DFT results

## c-Si, Cr interstitial paired with substitutional B, charge 0, spin 5/2, about C3v symmetry, nucleus: Cr with 1 B at 2.25 Å and 9 Si at 2.47 to 2.79 Å, part of the defect and with the most spin
r2SCAN on HSE06 geometries results
net spin on the atom (in its Voronoi cell): 3.588 electrons